Simulation summary

Within DFT-HSE06, InGaTeS (Ima2) (remark: doubtful: it includes the strain energy of another functional's geometry) is found to have a ΔH_mix relative to InGaTe2 (I4/mcm) and InGaS2 (I4/mcm) of 20.31 meV/atom.